Task: estimate the r2SCAN+rVV10 result for a ferroelectric o-phase (Pca21) Hf₀.₅Zr₀.₅O₂ (111) layer between two grounded Ru (0001) contacts (6 cation planes thick, ordered alloy, hcp Ru strained to fit the film, abrupt single-domain model, polarization counted from cubic fluorite, with Hf in place of all the outermost cations at its top interface, polarized toward the top interface, at the interface that the polarization points away from) (remark: not checked against measurements).
Answer: interfacial Hf–Ru contact density (Hf in the film, Ru in the electrode) 15.5 per nm², smallest interatomic separation between film-side Hf and electrode-side Ru 3.00 Å and ⟨d⟩ of Hf(film)–Ru(electrode) contacts 3.43 Å